Calculated properties

| Compound | Symmetry | System | Functional | Remark | Result |
|---|---|---|---|---|---|
| Ca₃Pb | #221 | relaxed using the r2SCAN functional | r²SCAN + Boltzmann transport with a constant mean free path | this method missed its lab check; its Fermi surface is small, so slight doping could change this greatly; it has a gap, or nearly one, in some functional, so may be no metal; the lattice has imaginary phonons at 295 K in one or more functionals; the bands' parts of the mean Hall coefficient nearly cancel, so unequal scattering could change even its sign | ordinary Hall coefficient R0 in the weak-field limit at 295 K (negative for electron-like carriers) -175 ×10⁻¹⁰ m³/C |
| Si(100)-(2×1) with two H atoms per dimer, one at each end | - | surface Si atom (bonded to H and Si, and to 2 O of the adsorbate; 1.2 Å above the adsorbate-free surface's top heavy atom) beside reacted RuO4 (split into O2Ru (on Si) and 2 × O (on Si)), surface coverage 0.85 nm⁻² | r²SCAN on r²SCAN+rVV10 geometries | other products may be lower | Si Bader charge (ground state) 2.25 e; Bader charge of Si with the core hole (hole charge included) 1.71 e |
| Hf-O bond breaking by aqueous HF/H₃O⁺ etchant in the Hf(OH)₃-OSi(OH)₃ cluster model of Hf silicate | - | extra explicit H2O: 3, etchant: 1 mol/L, preassociated, pathway: metal binds incoming ligand first | ωB97M-V/SMD//B3LYP-D4 | this method missed its lab check; includes the metal's uptake of water; the metal may hold too few waters; forms with a further bridge, which can be much lower, were left out | relative electronic energy of the product complex (separated reactants set to zero) -195.1 kJ/mol |
| polar orthorhombic (Pca21) Hf0.5Zr0.5O2 with Gd on 6.25% of the cation sites and compensating vacancies on 1.56% of the O sites | - | (111) film at -1% biaxial strain, one quasi-random Hf15Zr15Gd2O63 cell, uniform polarization reversal with the polar and spacer layers swapping roles | r²SCAN | the same calculation in r2SCAN+rVV10 missed its lab check; real films switch at far lower fields | Ec,int from the path's maximum slope, forward direction 10.3 MV/cm; backward-switching intrinsic Ec, from the steepest gradient of the energy–polarization path 7.6 MV/cm |
| amorphous TiO₂ film surface with an areal OH density of 4.1/nm² | - | reaction O-H* + HfCpCl3 → O-Hf(C5H5)Cl2* + HCl (HfCpCl3 = trichloro(cyclopentadienyl)hafnium), 10 Pa gas pressure, 1.46 nm² cell | transition-state theory on optB88-vdW//r²SCAN+rVV10 | r2SCAN+rVV10 missed its lab check on sticking probabilities; one patch of a glass that a learned potential made; with estimated vibrations | log10 of the net rate per site in s⁻¹ at 150 °C, for this reaction in the absence of competing ones 4.1; log10 of the net rate per site in s⁻¹ at 250 °C, for this reaction in the absence of competing ones 4.1; log10 of the net rate per site in s⁻¹ at 350 °C, for this reaction in the absence of competing ones 4.1; log10 of the net rate per site in s⁻¹ at 450 °C, for this reaction in the absence of competing ones 4.0 |
| CCHCHCCCO* dissociation into CCHCHCC* and CO* on Ir(211) | - | - | optB88-vdW//rev-vdW-DF2 | not checked against measurements | reaction energy at infinite separation of the adsorbed species -1.45 eV |
| tetragonal BaTiO3 | P4mm | P on O's site, on the 1b site with 2 Ti neighbours at a mean 2.05 Å | HSE | the perfect host is probably unstable at 0 K; this charge state isn't settled | shortest P–O bond length, q = +5 1.54 Å; distance of the P atom from the lattice site, charge +5 1.53 Å; shortest P–O bond length, q = +3 1.62 Å; distance of the P atom from the lattice site, charge +3 1.18 Å; shortest P–Ti bond length, q = -1 2.18 Å; distance of the P atom from the lattice site, charge -1 0.11 Å |
| monoclinic hafnium(IV) oxide | #14 | interstitial Li atom (Liᵢ), charge 0, spin 1/2, about C1 symmetry, nucleus: Li with 5 O at 1.82 to 2.11 Å and 2 Hf at 2.43 to 2.60 Å, part of the defect, 2.43 Å from the atom with the most spin | r²SCAN on HSE06 geometries | this charge is never the stable one | a_iso(⁷Li) -0.41 MHz; axial component b of the ⁷Li hyperfine tensor (A∥ = A_iso + 2b) 0.72 MHz; ⁷Li quadrupolar coupling constant CQ -0.28 MHz; spin density integrated over the atom's Voronoi cell 0.007 electrons |
| gas-phase reaction SeHPh → Se + C6H6 | - | - | transition-state theory on ωB97M-V//PBE0-D3(BJ) | not checked against measurements; the program warned about an electronic state; the products need a change of spin | log10(k∞/s⁻¹) at 200 °C -8.5; log10(k∞/s⁻¹) at 300 °C -4.8; log10(k∞/s⁻¹) at 400 °C -2.2 |
| dissociation of adsorbed N₂O into adsorbed N₂ and O on Mo(110) | - | - | RPBE//rev-vdW-DF2 | it probably has a faster way to split; no saddle, as the path falls straight to the products; a reactant or product has no intact minimum | apparent barrier along the proposed path, referenced to the gas-phase reactant -1.90 eV |
| substitutional chlorine impurity (Cl_O) in amorphous In-Ga-Zn-O of composition In:Ga:Zn = 3:2:1 | - | - | HISS | a learned potential made the glass; not checked against measurements; some of its traps are shallow in r2SCAN, and may ionise in a larger cell | transition energy E(+1/-1), standard deviation over sites 0.36 eV |
| V_O–2F complex near the interface of a-SiO₂ on a-InGaZnO₄ | - | 6.4 Å from interface 1 on the amorphous InGaZnO₄ side | HSE | one site in one model; a nearby site is lower; a lower state of another sort isn't counted; a lower structure may be missing; not checked against measurements | F binding energy, positive when bound, referenced to 2 separate F_i 5.1 Å into a-InGaZnO₄, EF at the VBM of a-InGaZnO₄ -3.32 eV; binding energy (positive if bound) relative to 2 separate atoms of interstitial F 5.1 Å into the amorphous InGaZnO₄, Fermi level at mid-gap of amorphous InGaZnO₄ 1.93 eV; EB (bound if positive) relative to 2 separate interstitial F atoms at 5.1 Å in a-InGaZnO₄, for EF = E_CBM(a-InGaZnO₄) 2.74 eV |